{"formula": "alpha-Al2O3", "sg": "R-3c", "case": "C on O's site next to interstitial Cu, charge 0, spin 1/2, about C1 symmetry, nucleus: Al with 5 O at 1.87 to 2.04 Å and 1 C at 1.97 Å, 3.55 Å from the atom with the most spin", "xc": "PBEsol on HSE06 geometries", "quadrupole coupling eQVzz/h of ²⁷Al [MHz]": -12.7, "net spin on the atom (in its Voronoi cell) [electrons]": 0.019}
{"formula": "wurtzite aluminum nitride", "sg": "P6₃mc, hexagonal", "case": "C_N-Mg_Al, charge -1, spin 1/2, about C3v symmetry, nucleus: Al with 3 N at 1.89 to 1.92 Å and 1 C at 1.91 Å, 1.91 Å from the atom with the most spin, mean of 3 alike", "xc": "PBEsol on HSE06 geometries", "quadrupole coupling eQVzz/h of ²⁷Al [MHz]": -7.10, "net spin on the atom (in its Voronoi cell) [electrons]": 0.011}
{"formula": "monoclinic hafnium oxide", "case": "Al_Hf-Al_Hf, charge -1, spin 1/2, about C1 symmetry, nucleus: Al with 6 O at 1.87 to 2.03 Å, part of the defect, 1.92 Å from the atom with the most spin", "xc": "r2SCAN on HSE06 geometries", "remark": "this charge is never the stable one", "quadrupole coupling eQVzz/h of ²⁷Al [MHz]": 3.36, "net spin on the atom (in its Voronoi cell) [electrons]": -0.007}
{"formula": "MgO", "sg": "Fm-3m", "case": "Al on Mg's site next to Sc on Mg's site, charge +1, spin 1/2, about C2v symmetry, nucleus: Al with 6 O at 1.93 to 1.99 Å, part of the defect, 3.02 Å from the atom with the most spin", "xc": "r2SCAN on HSE06 geometries", "quadrupole coupling eQVzz/h of ²⁷Al [MHz]": 2.19, "net spin on the atom (in its Voronoi cell) [electrons]": 0.013}